mBEEF gives triclinic C6H22Cl4N2Sn (P-1, triclinic) a calculated VBM–CBM gap of 5.1 eV.
PBEsol+DMFT gives cubic molybdenum diselenide (MoSe2) (Pa-3, cubic) a max. long-lived d moment (PM state) of 1.666 μ_B and a max. d-shell μ_inst of 2.310 μ_B.
HSE gives rhombohedral Cd2Zn3Se3Te2 (R3m, rhombohedral) (pressure: 0.5 GPa) a calculated minimum direct energy gap of 0.872 eV.
HSE12s predicts that half-Heusler ErNiSb (F-43m) (+2% biaxial strain in the (110) plane, other dimensions held) has a magnetic moment of 1.0 Bohr magnetons per atom.
HSE gives monoclinic CaIn2SiO6 (Cc, monoclinic) (-3.6% equibiaxial strain in (001)) a calculated VBM–CBM gap of 4.0 eV.
r2SCAN+D3(BJ) gives HgBrI (Cmc21) (at 2 GPa) a volume of 32 Å³ per atom.
r²SCAN predicts that Mg2Pb2SnSe5 (I4/mmm) has a volume of 26 Å³ per atom.
PET-OMAD-S (machine-learned potential) gives trigonal HfZrCu2Ga2 (P-3m1, trigonal) a volume of 16 Å³ per atom.
GW (G₀W₀@PBEsol) gives CsCl-type CoSi (Pm-3m) (+0.8% uniaxial strain along [001]) a calculated VBM–CBM gap of 0.0 eV.
PET-OMat-S (machine-learned potential) predicts that Pt6GaGe (I-42m) (+1.6% biaxial strain in the (001) plane) has a strain energy of 3.870 meV atom⁻¹ and a half-trace of the in-plane stress tensor (compression negative) of 2.086 GPa.
rVV10 gives SrPbPI (Pmm2) (remark: without LO-TO splitting) a highest-frequency Γ mode without LO–TO splitting of 262 cm-1.
DFT-LDA predicts that trigonal Ta2Sn3SSe9 (P3m1, trigonal) has a calculated VBM–CBM gap of 0.0 eV.